First-principles data

orthorhombic AgIrCu2Al2 (space group Fmm2), on the lattice of RuIrCu2Al2 / HSE06 hybrid DFT / theoretical band-gap energy: 0.00 eV
hexagonal Ti4AlC2Se (space group P-6m2), on the lattice of Hf4AlC2Se / r2SCAN meta-GGA / DOS near EF (about ±0.2 eV): 0.322 states/eV per atom
orthorhombic Mg2SiO4 (space group Cmc21) / DFT (PBEsol) / formation energy from the elements: -2.77 eV/atom [experiment: Mg2SiO4 (Pnma): formation enthalpy -2174 kJ/mol (298 K)]
C6H18Cr2N12 (space group R-3), at 1 GPa / r2SCAN+rVV10 (remark: doubtful) / hole effective mass (harmonic mean over directions): 5.585 m_0